Q: What does DD-PBE0 on HSE06 geometries give for C on N's site next to Hf on Al's site in wurtzite AlN (space group P63mc) (charge -1, spin 1/2, about Cs symmetry, nucleus: Al with 1 C at 1.90 Å and 3 N at 1.90 to 1.91 Å, 3.22 Å from the atom with the most spin) (remark: the isotropic part lacks core polarization)?
A: The ²⁷Al Fermi contact coupling A_iso is 28.3 MHz and the ²⁷Al anisotropic hyperfine constant b (A∥ = a + 2b) is 0.87 MHz.

Task: estimate the hybrid DFT (HSE06) result for Cl on O's site next to Zr on Al's site in α-Al2O3 (space group R-3c) (charge 0, spin 1, about C1 symmetry, nucleus: Al with 6 O at 1.85 to 2.01 Å, 3.47 Å from the atom with the most spin) (remark: the ground state is unsure; the isotropic part lacks core polarization).
Answer: ²⁷Al Fermi contact coupling A_iso 11.5 MHz and ²⁷Al anisotropic hyperfine constant b (A∥ = a + 2b) 0.76 MHz